First-principles data

## hexagonal CuGa2InO4 (P-6m2), under biaxial strain of +1.6% in the (10-10) plane
DFT-r2SCAN results
strain-induced change in total energy: 6.509 meV per atom
average in-plane stress (tensile positive): 5.666 GPa

## monoclinic Hf2N5Ti3 (C2/m), (001) plane strained biaxially by -2.4%, remaining dimensions unchanged
DFT-PBEsol results
remark: doubtful
strain-induced change in total energy: 27.14 meV per atom

## CuAu-ordered AlGaN2, under biaxial strain of +2% in the (001) plane
DFT-PBEsol results
strain-induced change in total energy: 6.844 meV per atom
average in-plane stress (tensile positive): 4.884 GPa

## hexagonal BBa3O3P (P6_3/mmc), under biaxial strain of +2% in the (0001) plane
DFT-PBEsol results
strain-induced change in total energy: 6.515 meV per atom
average in-plane stress (tensile positive): 2.488 GPa

## orthorhombic Mo6W (Fmmm), under biaxial strain of +1.5% in the (001) plane
PET-OMat-S (machine-learned potential) results
strain-induced change in total energy: 9.010 meV per atom
average in-plane stress (tensile positive): 5.886 GPa

## rhombohedral GaInO3 (R32), +3% shear, axes [0001] and [1-100]
MACE-MPA-0+D3(BJ) (machine-learned potential) results
strain-induced change in total energy: 2.210 meV per atom
τ_shear: 2.067 GPa

## rhombohedral AlH6La (R-3m), under biaxial strain of +1% in the (0001) plane
DFT-PBEsol results
strain-induced change in total energy: 0.817 meV per atom
average in-plane stress (tensile positive): 1.617 GPa

## PtFe (R-3m), -2% biaxial strain in the (0001) plane
MEAM (force field) results
remark: not the ground state
strain-induced change in total energy: 13.21 meV per atom
average in-plane stress (tensile positive): -8.151 GPa

## monoclinic Ge3Ni5Pt3Si5 (Pm), (001) plane strained biaxially by +1.5%, remaining dimensions unchanged
SevenNet-l3i5 (machine-learned potential) results
strain-induced change in total energy: 6.575 meV per atom
average in-plane stress (tensile positive): 4.879 GPa

## PtFeCo3Ni3 (P4mm), -1% biaxial strain in the (001) plane
PET-OMat-S (machine-learned potential) results
strain-induced change in total energy: 1.868 meV per atom
average in-plane stress (tensile positive): -2.636 GPa

## GaAl2N3 (Immm), +1.6% uniaxial strain along [100], other dimensions held
DFT (LDA) results
strain-induced change in total energy: 3.873 meV per atom
uniaxial stress (tension positive): 8.980 GPa

## monoclinic Ge3SnTe4 (Cm), under biaxial strain of -1.2% in the (001) plane
MACE-MPA-0 (machine-learned potential) results
strain-induced change in total energy: 0.829 meV per atom
average in-plane stress (tensile positive): -0.365 GPa